## GaMn (Cmcm, No. 63), [100], [010] shear strain component = +3.6%
DFT-LDA results
theoretical energy gap: 0.00 eV

## Ti2CSn (R-3m)
DFT-LDA results
theoretical energy gap: 0.00 eV

## Na3TeO3F3 (R3, No. 146)
hybrid DFT (HSE06) results
theoretical energy gap: 4.55 eV

## Pd3PtSr2 (R-3m, No. 166), biaxially strained by +1.6% in the (10-10) plane
hybrid DFT (HSE06) results
theoretical energy gap: 0.00 eV

## TiZrSb (P4/nmm, No. 129)
hybrid DFT (HSE06) results
theoretical energy gap: 0.00 eV

## Sc7YSr4O16 (Pm, No. 6), under 8 GPa pressure
r2SCAN+D3(BJ)-ATM results
theoretical energy gap: 4.05 eV

## GaAs (P4_2/mnm, No. 136)
hybrid DFT (HSE06) results
theoretical energy gap: 1.32 eV
expt.: GaAs (F-43m): band gap = 1.42 eV (300 K)

## c-Zr3N4 (I-43d)
hybrid DFT (HSE06) results
theoretical energy gap: 1.56 eV
expt.: band gap = 1.6 eV (cubic (c-Zr3N4))

## Hg2Na2TeSe (C2/m, No. 12)
DFT (r2SCAN) results
theoretical energy gap: 1.33 eV

## Cu2Ni3 (R-3m, No. 166), under 8 GPa pressure
DFT (r2SCAN) results
theoretical energy gap: 0.00 eV

## Sr2SeTe (R-3m, No. 166)
DFT (PBEsol) results
theoretical energy gap: 1.58 eV

## AuPt2 (I4/mmm, No. 139)
r2SCAN+SOC results
theoretical energy gap: 0.00 eV

## wurtzite AlN, +0.5% [0001] uniaxial strain
PBEsol+D3(BJ) results
theoretical energy gap: 4.21 eV
expt.: unstrained AlN (2H, P63mc): band gap = 6.2 eV (direct)

## Zn3MgHg2S6 (Cm, No. 8), [001], [010] shear strain component = +2.25%
B3LYP results
theoretical energy gap: 2.13 eV

## FrRb2TaO4 (I-42m), -1% biaxial strain in the (001) plane
DD-PBE0 results
theoretical energy gap: 6.60 eV

## Zn3Se2Te (P3m1, No. 156)
hybrid DFT (HSE06) results
theoretical energy gap: 1.45 eV

## HgZn2PbS4 (I-42m, No. 121)
DFT (PBEsol) results
theoretical energy gap: 1.40 eV

## CrB4 (Pnnm)
hybrid DFT (HSE06) results
theoretical energy gap: 0.00 eV

## scrutinyite (PbO2), [001], [100] shear strain component = +1.2%
hybrid DFT (HSE06) results
theoretical energy gap: 0.36 eV
expt.: unstrained PbO2 (β, P42/mnm): optical gap = 1.7 eV

## Mo2W4TiTa (P-4m2, No. 115)
hybrid DFT (HSE06) results
theoretical energy gap: 0.00 eV

## Al2NiNb (Pmmn, No. 59)
optB86b-vdW results
theoretical energy gap: 0.00 eV

## AuTiCl6 (P-1, No. 2), same cell size and shape as ZrAuCl6
HSE06+D3(BJ) results
theoretical energy gap: 0.85 eV

## NiTiSrAs2 (I-4m2, No. 119)
hybrid DFT (HSE06) results
remark: doubtful
theoretical energy gap: 0.47 eV

## NbLiO2 (P6_3/mmc, No. 194), -2% [11-20] uniaxial strain
GW (G₀W₀@HSE06) results
theoretical energy gap: 2.59 eV

## GaNi2Mg (P4/mmm, No. 123)
hybrid DFT (HSE06) results
theoretical energy gap: 0.00 eV

## Al2Ga2ScN5 (R3m, No. 160), (0001) biaxial strain, ε∥ = +1%, ε⊥ = 0
GW (G₀W₀@HSE06) results
theoretical energy gap: 4.05 eV

## GaSb (P42/mnm)
DFT-LDA results
remark: doubtful: the gap is so narrow that the bands may be crossed or inverted
theoretical energy gap: 0.10 eV
expt.: GaSb (zincblende, F-43m): band gap = 0.75 eV (300 K, direct)

## InCsSe2 (I-4m2, No. 119), same cell size and shape as CsInTe2
SG4 results
theoretical energy gap: 0.54 eV
expt.: unstrained InCsSe2 (phase not stated): band gap = 2.81 eV

## Pt2Mn (Immm, No. 71)
hybrid DFT (HSE06) results
remark: not the ground state
theoretical energy gap: 0.00 eV

## In2AuTi (P4/mmm, No. 123), -3.6% [001] uniaxial strain
HSE12s+SOC results
theoretical energy gap: 0.00 eV

## LaLuNb2O8 (I-4)
r2SCAN+rVV10 results
theoretical energy gap: 4.37 eV

## Sn3Si5 (R3m, No. 160), under 8 GPa pressure
hybrid DFT (HSE06) results
theoretical energy gap: 0.59 eV